Na4BeH6 (Cc, #9)
functional: r2SCAN meta-GGA
volume: 14.1 Å³ per atom

K3SmF6 (P21/c, #14)
functional: r2SCAN meta-GGA
remark: 4f levels left out
formation energy relative to the convex hull: 50 meV/atom
ρ_calc: 3.33 g/cm3

Pb3BrCl5 (C2/m, #12)
functional: r²SCAN+rVV10
EFG V_zz (Br): -17.4 ×10²¹ V/m²
η_Q(Br): 0.56
size of the Br NMR quadrupolar coupling C_Q: 130 MHz
highest ν_NQR(Br): 68.4 MHz

Ba2PbThO6 (P21/c, #14)
functional: r2SCAN meta-GGA
electron effective mass in a direction tilted 13 degrees from the perpendicular to the ab plane: 0.50 m_e
m_e* (13° from [100]): 0.58 m_e
electron effective mass along [010]: 0.63 m_e

Rb2AuAs (Cmcm, #63)
functional: r²SCAN+rVV10
EFG V_zz (Rb): -2.79 ×10²¹ V/m²
η_Q(Rb): 0.67
size of the Rb NMR quadrupolar coupling C_Q: 9.01 MHz
highest ν_NQR(Rb): 4.83 MHz
EFG V_zz (As): -10.2 ×10²¹ V/m²
η_Q(As): 0.01

C15H13N3O4 (P21, #4)
functional: r²SCAN with spin–orbit coupling
magnitude of the valence-band spin splitting: 0.00 meV
conduction-band spin splitting Δ_c: 0.00 meV

C13H9N5O5Zn (C2/c)
functional: r²SCAN+rVV10
per-atom electron population of the occupied N(2p) states: 3.1
nitrogen 2p band centre (filled states only, valence band top at zero): -5.63 eV
per-atom electron population of the occupied H(1s) states: 0.7
hydrogen 1s band centre (filled states only, valence band top at zero): -6.49 eV

CaYCu4Si4 (P4/mmm, #123)
functional: r2SCAN meta-GGA
imaginary part of the interband dielectric function at 3 eV: 12
imaginary part of the interband dielectric function at 5 eV: 8.1

In12GaSn3 (P4/mmm, #123)
functional: r2SCAN meta-GGA
imaginary part of the interband dielectric function at 3 eV: 5.9
imaginary part of the interband dielectric function at 5 eV: 1.1

PtRhTe3 (R-3m, #166)
functional: r²SCAN+rVV10
⟨q_Bader⟩(Pt): -0.38 e
⟨q_Bader⟩(Rh): -0.22 e
⟨q_Bader⟩(Te): 0.20 e

La2Co3Ga (Fmmm, #69)
functional: r2SCAN meta-GGA
per-atom electron population of the occupied La(5d) states: 2.3
normalized first moment of the occupied La 5d projected density of states about E_F: -2.02 eV
per-atom electron population of the occupied La(4f) states: 0.2
normalized first moment of the occupied La 4f projected density of states about E_F: -1.39 eV
per-atom electron population of the occupied Co(3d) states: 7.8
normalized first moment of the occupied Co 3d projected density of states about E_F: -2.07 eV

YPd4Ga2 (P42/mnm)
functional: r2SCAN meta-GGA
NN Pd–Ga separation: 2.49 Å
NN Y–Ga separation: 3.06 Å

Y2MgPt4Al3 (P-4m2, #115)
functional: r2SCAN meta-GGA
real part of the dielectric function at 633 nm: -6.7
imaginary part of the dielectric function at 633 nm: 12

Ba2Sm2Fe4O11 (Cmmm, #65)
functional: r²SCAN+U
remark: 4f levels left out
formation energy relative to the convex hull: 19 meV/atom
ρ_calc: 6.74 g/cm3
net non-4f magnetic moment: 0.00 μB per formula unit

Y4Sb2TeSe (P2/m)
functional: r²SCAN+rVV10
mean Bader basin volume V_Bader of Y: 16.8 Å^3
mean Bader basin volume V_Bader of Sb: 40.9 Å^3
mean Bader basin volume V_Bader of Te: 40.1 Å^3
mean Bader basin volume V_Bader of Se: 34.6 Å^3

Na3Mn2PaTe6 (C2/m, #12)
functional: r²SCAN+rVV10 shifted to the HSE06 gap
refractive index at 589 nm normal to the ab plane: 3.05
refractive index n_b at 589 nm: 4.25
refractive index n_a at 589 nm: 4.58

La4Zr3O12 (P-1)
functional: HSE06 hybrid DFT
calculated minimum direct band gap: 5.57 eV
bandgap calculated with spin–orbit coupling (SOC): 5.47 eV

Hf3Rh2Sn3 (P-62m)
functional: r2SCAN meta-GGA
unscreened Drude plasma frequency ħω_p: 3.45 eV
lowest of the three principal unscreened plasma energies: 2.99 eV
lowest plasmon frequency: 16.26 eV
plasmonic quality factor −ε_1/ε_2 at 633 nm: 0.04
total solar absorptance of an opaque surface: 41 %
daylight transmittance of a 10 nm film: 23 %

MnAmSbO6 (P-31c, #163)
functional: r²SCAN+U
per-atom electron population of the occupied Sb(5s) states: 0.7
antimony 5s band centre (filled states only, valence band top at zero): -9.42 eV
per-atom electron population of the occupied Sb(5p) states: 1.0
antimony 5p band centre (filled states only, valence band top at zero): -6.26 eV
per-atom electron population of the occupied O(2p) states: 4.9
oxygen 2p band centre (filled states only, valence band top at zero): -4.18 eV

BiSnSbO6 (P312)
functional: r2SCAN meta-GGA
EFG V_zz (Bi): -6.63 ×10²¹ V/m²
η_Q(Bi): 0.00
size of the Bi NMR quadrupolar coupling C_Q: 67.7 MHz
highest ν_NQR(Bi): 11.3 MHz
EFG V_zz (Sn): 6.71 ×10²¹ V/m²
η_Q(Sn): 0.00

La3YbCu2O8 (P4mm)
functional: r²SCAN+U
⟨q_Bader⟩(La): 2.10 e
⟨q_Bader⟩(Yb): 2.14 e
⟨q_Bader⟩(Cu): 1.05 e
⟨q_Bader⟩(O): -1.32 e

PbEu2I6 (R-3m, #166)
functional: r²SCAN+rVV10
DOS effective mass m_d* of the conduction band: 0.64 m_e
conduction-band effective DOS at 300 K: 1.3e+19 per cm³
energy offset of the next same-spin conduction band: 0.78 eV
energy separation to the opposite-spin conduction band minimum: 0.00 eV
hole effective mass m_h*: 18 m_e
valence band DOS mass: 12 m_e

Rb2PaTe3O12 (R-3m)
functional: r2SCAN meta-GGA
real part of the dielectric function at 633 nm: 3.2
imaginary part of the dielectric function at 633 nm: 0.27

Sr2Rh12As7 (P-6)
functional: r2SCAN meta-GGA
per-atom electron population of the occupied Rh(4d) states: 8.3
normalized first moment of the occupied Rh 4d projected density of states about E_F: -2.83 eV
per-atom electron population of the occupied As(4s) states: 1.6
normalized first moment of the occupied As 4s projected density of states about E_F: -12.52 eV
per-atom electron population of the occupied As(4p) states: 3.5
normalized first moment of the occupied As 4p projected density of states about E_F: -5.04 eV